Simulation summary

When ScGa2AlO6 (space group R3, #146) (+1.2% [11-20]/[1-100] shear strain) is calculated with revPBE (remark: doubtful), the harmonic mean of the directional hole effective masses is 2.165 m0.
We ran DFT-PBE on ordered In0.5Ga0.5P (space group Pmc21, #26) and found that its volume is 23.5 Å³/atom.
We ran DFT-PBEsol on VCoSi (space group F-43m, #216) (remark: without LO-TO splitting) and found that its ω_max(Γ) is 374 cm⁻¹.
We ran DFT-PBEsol on Al2NP (space group P3m1) (+1% biaxial strain in the (0001) plane) and found that its volume is 15.2 Å³/atom.
When ordered AlP0.4As0.4Sb0.2 (space group Imm2, #44) is calculated with DFT-PBEsol, the calculated min. direct gap is 0.948 eV.
We ran DFT (LDA) on MgMnAs2 (space group R3m, #160) and found that its magnetic moment per atom is 0.62 μ_B/atom.
When ZrTaTi2Si4 (space group Pmmm, #47) is calculated with DFT (r2SCAN), the electronic density of states near the Fermi level (within about 0.2 eV) is 0.505 states/eV per atom.
When ordered W0.5Mo0.5Si2 (space group C2/m, #12) is calculated with DFT (LDA), the volume is 13.1 Å³/atom.
We ran PBEsol+D3(BJ) on PbSi2C3 (space group Imm2, #44) ([010] axis strained uniaxially by +1.6%) and found that its volume is 12.4 Å³/atom.
We ran DFT-PBEsol on Ca2Hf2SiCl5 (space group Immm, #71) and found that its volume is 22.2 Å³/atom.
We ran DFT-PBEsol on ordered Mg0.5Zn0.5O (space group R3m, #160) and found that its density is 4.259 g/cm³, its mean NN distance is 1.970 Å, its unit-cell parameter a is 3.234 Å, its lattice constant c is 15.71 Å and its average nearest-neighbor distance at the 4-coordinate O site is 1.975 Å.
When Zr2TaNb2N5 (space group R3m, #160) ((0001) plane strained biaxially by -1.5%) is calculated with DFT-PBEsol, the volume is 10.8 Å³/atom.